## ZrIr2Co [C2/m, monoclinic]
HISS results
average DOS within approximately ±0.4 eV of the Fermi level: 0.451 states/eV per atom

## ZnCuGaAl [Cmme, orthorhombic]
PET-OMat-S (machine-learned potential) results
remark: doubtful: it relaxed to a cell whose proportions differ from the given one's by over 8%
K_0: 73 GPa

## Hg5S3Se2 [R3m, rhombohedral]
Stillinger-Weber (force field) results
G_VRH: 21.81 GPa
aggregate Young's modulus Y (VRH): 58.49 GPa
second-order elastic constant C11: 92.25 GPa
second-order elastic constant C12: 48.23 GPa
second-order elastic constant C13: 43.41 GPa
second-order elastic constant C33: 96.11 GPa

## Ba2P2O7 [C2/m], on the lattice of Sr2P2O7
r²SCAN+D3(BJ) results
calculated band gap: 5.30 eV

## PdPtSi2 [Pmc21]
DFT-r2SCAN results
V/N: 14.9 Å^3/atom

## Ti3Ir2CoAl3 [P-62m, hexagonal]
DFT-PBEsol results
lowest optical-branch frequency at the BZ center (negative for an imaginary mode): 93.26 cm^-1

## Mg5Se2Te3 [R3m, rhombohedral]
MACE-MPA-0+D3(BJ) (machine-learned potential) results
enthalpy of formation: -0.97 eV per atom

## orthorhombic CaCl2 [Pnnm]
B3PW91 results
calculated band gap: 7.39 eV
experimental value: band gap = 10.5 eV (single crystal, XPS and quantum yield)

## MoVTe4 [P-6m2]
PBEsol+SOC results
net spin moment: 0.15 μB per atom

## Ge4SiC3 [P3m1, trigonal]
HISS+SOC results
calculated band gap: 0.00 eV

## HfMoVN3 [Imm2, orthorhombic]
DFT-PBEsol results
V/N: 10.1 Å^3/atom

## WRu2Si [P4/mmm, tetragonal]
DFT-HSE06 results
average DOS within approximately ±0.2 eV of the Fermi level: 0.376 states/eV per atom
⟨v_F⟩: 7.161 10⁵ m/s

## Ba2CaSnS4 [P2/m]
DFT-PBEsol results
remark: doubtful
electron effective mass m*: 0.45 m0

## ZrNi2Cu [P4/mmm, tetragonal], keeping the TiNi2Cu lattice
DFT-HSE06 results
average DOS within approximately ±0.2 eV of the Fermi level: 0.224 states/eV per atom
⟨v_F⟩: 6.812 10⁵ m/s

## CsRbHOI [Cm]
DFT-r2SCAN results
remark: doubtful
harmonic average of the effective mass of holes over crystal directions: 2.911 m0

## Hf2ZnGa [Amm2]
HISS results
average DOS within approximately ±0.2 eV of the Fermi level: 0.465 states/eV per atom
⟨v_F⟩: 6.286 10⁵ m/s